## (1,3-cyclohexadiene)(methylcyclopentadienyl)iridium adsorbed on bare Cu(111), coverage 0.67 per nm², intact
rev-vdW-DF2 results
remark: partly dissociated, with a bond stretched by over 18%
shortest adsorbate–surface Ir–Cu distance: 2.48 Å